DFT results

HfNi5 [Cmmm], +3% biaxial strain in the (100) plane, other dimensions held
functional: PET-OMAD-S (machine-learned potential)
elastic strain energy: 25.61 meV per atom
half-trace of the in-plane stress tensor (compression negative): 10.80 GPa